Calculated properties

low-cristobalite SiO2(101) carrying 4.9 single silanol (≡Si–OH) sites per nm², etch step (*NH)SiF3 + HF(g) → *NH2 + SiF4(g) (HF breaking the last Si-N back bond), 1.63 nm² slab model by r2SCAN+rVV10 (remark: the reference surface relaxed to a lower form; the saddle covers only part of the step) → out-of-plane dipole change per cell at the transition state (relative to the surface before reaction, positive outwards) -0.20 e Å
(110) surface of germanium with every outermost atom terminated by a single hydrogen atom, etch step (*Ge)(*GeH)Ge(OH)2 + H2O(g) + NH3(g) → (*Ge)Ge(OH)3 + *GeH2 + NH3(g) (H2O breaking the Ge-Ge chain bond, with NH3 as the proton's relay; once the site has reacted with 1 H2O), 1.36 nm² slab model by r2SCAN+rVV10 → out-of-plane dipole change per cell at the transition state (relative to the surface before reaction, positive outwards) 0.52 e Å, Hirshfeld (stockholder) charge of the reacting oxygen atom in the activated complex -0.27 e, Hirshfeld (stockholder) charge of the reacting nitrogen atom in the activated complex -0.15 e, dipole moment change Δμz per cell (z pointing out of the surface, after minus before the step, any volatile product removed) 0.07 e Å
otherwise hydrogen-terminated 4H-SiC(11-20) surface, reaction SiCl2(g) + CH3* → CH2(SiHCl2)* (insertion in a surface bond) at a surface Si atom, adsorbate on an adjacent C: H, cell area: 1.07 nm² by r2SCAN+rVV10 → surface-normal dipole of the simulation cell at the TS minus that of the surface before reaction (positive outwards) -0.24 e Å, Δμ (outward, per cell), adsorbed products minus pre-step surface -0.32 e Å
bare GaAs(110), etch step *AsH + HCl(g) → Cl (on 1 Ga) + *AsH-H (HCl splitting its H-Cl bond; once the site has reacted with 1 HCl), 1.35 nm² cell by r2SCAN+rVV10 → out-of-plane dipole change per cell at the transition state (relative to the surface before reaction, positive outwards) -0.10 e Å, out-of-plane dipole change per cell with the reaction products still adsorbed (relative to the surface before reaction, positive outwards) -0.16 e Å